Calculated properties

## Cu3In2AlO6 [C2/m], -1% strain applied along the [100] axis
DFT (PBEsol) results
electron effective mass m*: 0.51 mₑ